Simulation summary

Crystal; Space group; System; Theory; Remark; Result
CaYPd6; #187; -; HSE12s; -; near-Fermi-level density of states (DOS, window half-width ≈ 0.4 eV) 0.254 states/eV per atom
1T'-tantalum ditelluride; -; I substituting for Te (site 2 of 3), 1 in 18; DFT (LDA); doubtful: the cells may differ in a second way, such as a distortion that only some of them made, so their differences needn't come from the stated change; near-Fermi-level density of states (DOS, window half-width ≈ 0.4 eV) 0.398 states/eV per atom
Nb3Ir; #223; -; DFT-PBEsol; -; near-Fermi-level density of states (DOS, window half-width ≈ 0.4 eV) 0.760 states/eV per atom
PtCu6; #148; -; DFT-HSE06; -; near-Fermi-level density of states (DOS, window half-width ≈ 0.4 eV) 0.236 states/eV per atom
Zr2PdNiCu2Ga2; #115; -; optB88-vdW; -; near-Fermi-level density of states (DOS, window half-width ≈ 0.4 eV) 0.416 states/eV per atom
TiV4Cr; C2/m; neutral Ti vacancy, 24-atom cell; DFT-PBEsol; -; near-Fermi-level density of states (DOS, window half-width ≈ 0.4 eV) 1.504 states/eV per atom
Y6RhIn2; #189; neutral Y vacancy (13-fold site), 27-atom cell; v2-sregTM; -; near-Fermi-level density of states (DOS, window half-width ≈ 0.4 eV) 1.266 states/eV per atom
Y8Sn5Bi; #82; neutral Y on the Sn site (site 2 of 2), 28-atom cell; SCAN; -; near-Fermi-level density of states (DOS, window half-width ≈ 0.4 eV) 0.729 states/eV per atom
Au7CuIn2Sb2; #69; -; optPBE-vdW; -; near-Fermi-level density of states (DOS, window half-width ≈ 0.4 eV) 0.426 states/eV per atom
PtPdAgGa; #99; Al substituting for Ga, 1 in 8; DFT-PBEsol; -; near-Fermi-level density of states (DOS, window half-width ≈ 0.4 eV) 0.261 states/eV per atom
La2PtNi3As4; #21; Co substituting for Ni (5-fold site), 1 in 9; DFT-r2SCAN; -; near-Fermi-level density of states (DOS, window half-width ≈ 0.4 eV) 0.486 states/eV per atom
U4Re7Si6; #229; -; MS-B86bl; -; near-Fermi-level density of states (DOS, window half-width ≈ 0.4 eV) 0.841 states/eV per atom
HfPd9Sn2; #123; neutral Pd vacancy (site 1 of 4), 24-atom cell; DFT-PBEsol; -; near-Fermi-level density of states (DOS, window half-width ≈ 0.4 eV) 0.256 states/eV per atom
SrAu2Al2; #129; neutral Al on the Au site (5-fold site), 40-atom cell; DFT-r2SCAN; -; near-Fermi-level density of states (DOS, window half-width ≈ 0.4 eV) 0.420 states/eV per atom
Ag9Zn2Ga; #123; -; DFT-r2SCAN; -; near-Fermi-level density of states (DOS, window half-width ≈ 0.4 eV) 0.280 states/eV per atom
Al4N2PAs; #160; -; MS1; -; near-Fermi-level density of states (DOS, window half-width ≈ 0.4 eV) 0.075 states/eV per atom
Ni2Cu7; P-31m; neutral Ni vacancy, 27-atom cell; DFT-HSE06; -; near-Fermi-level density of states (DOS, window half-width ≈ 0.4 eV) 0.305 states/eV per atom
Pt12Ni3Cu; #123; Ag substituting for Pt (site 3 of 5), 4.17% Ag; AM05; -; "near-Fermi-level density of states (DOS, window half-width ≈ 0.4 eV) 1.337 states/eV per atom; spin polarization around the Fermi energy -19.33 %; maximum local spin moment 0.604 Bohr magnetons"
SrMgRh4; #216; Cu substituting for Rh, 6.25% Cu; DFT-r2SCAN; -; near-Fermi-level density of states (DOS, window half-width ≈ 0.4 eV) 0.900 states/eV per atom
ordered RhAs0.5Sb0.5; #14; -; rev-vdW-DF2; -; near-Fermi-level density of states (DOS, window half-width ≈ 0.4 eV) 0.543 states/eV per atom
Hf3NbC2Si2; #156; -; DFT-PBEsol; -; near-Fermi-level density of states (DOS, window half-width ≈ 0.4 eV) 0.391 states/eV per atom
Fe4Co2Pt5Ni5; Amm2; Pd substituting for Pt (next to 2 Co, 4 Fe, 2 Ni and 4 Pt), 1 in 10; vdW-DF2; -; "near-Fermi-level density of states (DOS, window half-width ≈ 0.4 eV) 0.952 states/eV per atom; spin polarization around the Fermi energy -50.85 %; total spin magnetic moment of the cell 38.83 Bohr magnetons; maximum local spin moment 2.868 Bohr magnetons"
palladium; -; substitutional Hf atom, 1 in 27; DFT-r2SCAN; -; near-Fermi-level density of states (DOS, window half-width ≈ 0.4 eV) 1.414 states/eV per atom
Ta4WC2N3; #156; neutral N vacancy (site 1 of 3), 40-atom cell; DFT-HSE06; -; near-Fermi-level density of states (DOS, window half-width ≈ 0.4 eV) 0.216 states/eV per atom
LaIr4B4; P42/n; neutral Ir vacancy, 36-atom cell; DFT-r2SCAN; -; near-Fermi-level density of states (DOS, window half-width ≈ 0.4 eV) 0.324 states/eV per atom
ScRuNiZn; #216; Hf substituting for Sc, 1 in 8; HSE12s; -; near-Fermi-level density of states (DOS, window half-width ≈ 0.4 eV) 0.377 states/eV per atom
HgGeTe; P3m1; -; r2SCAN+SOC; -; near-Fermi-level density of states (DOS, window half-width ≈ 0.4 eV) 0.162 states/eV per atom
Ca2IrRh3; #166; -; LDA (VWN); -; near-Fermi-level density of states (DOS, window half-width ≈ 0.4 eV) 1.106 states/eV per atom
Ta5C2N3; #187; -; DFT-r2SCAN; -; near-Fermi-level density of states (DOS, window half-width ≈ 0.4 eV) 0.427 states/eV per atom
Ba4Ru3O10; #64; In substituting for Ru (site 1 of 2), 1 in 6; DFT-PBEsol; -; "near-Fermi-level density of states (DOS, window half-width ≈ 0.4 eV) 0.453 states/eV per atom; spin polarization around the Fermi energy 1.44 %; maximum local spin moment 1.048 Bohr magnetons"
TiPdNiAl; #216; neutral Ti vacancy, 32-atom cell; HISS; -; near-Fermi-level density of states (DOS, window half-width ≈ 0.4 eV) 0.404 states/eV per atom
Ca2Pd4PAs3; P-4m2; neutral B interstitial, 40-atom cell; DFT-HSE06; -; near-Fermi-level density of states (DOS, window half-width ≈ 0.4 eV) 0.301 states/eV per atom